DFT results

According to r2SCAN+rVV10, C2H3N3OS (P-1, no. 2) has an energy above the convex hull of 181 meV/atom, a cohesive energy of 4.50 eV/atom and a crystal density of 1.84 g/cc.
According to r2SCAN+rVV10, KIn2NpCl6 (R3, no. 146) has an absolute local spin moment on Np including SOC of 3.54 μ_B and a spin contribution to the total magnetic moment with SOC of 3.88 μB per formula unit.